amorphous InGaZnO4 of low density (5.24 g/cm³), O atom (neighbours Zn at 1.90 Å (which has 4 O), In at 2.08 Å (4 O), Zn at 2.16 Å (4 O), In at 2.23 Å (5 O); 3.98 Å from the defect) at an O vacancy (charge +2; the missing O was bonded to 3 In and 1 Zn; nearest metals In at 2.4 Å, In at 2.6 Å, Zn at 2.8 Å, In at 3.2 Å and Zn at 3.3 Å), 1 eV broadening, energy scale calibrated to ZnO's measured peak by r²SCAN with half a core hole (remark: such values missed their lab check; a learned potential made the glass; includes a lasting rearrangement of the glass) -> O K-edge absorption onset at a cross section of 0.25 Mb 531.29 eV, O K-edge XAS centroid (528–548 eV) 538.44 eV, energy of the 1st of 4 peaks in the oxygen K-edge X-ray absorption spectrum 533.8 eV, absorption peak position E_peak at the O K edge (peak 2 of 4) 536.8 eV, O K-edge XANES peak position (peak 3 of 4) 539.0 eV, O K-edge XANES peak energy (peak 4 of 4) 547.3 eV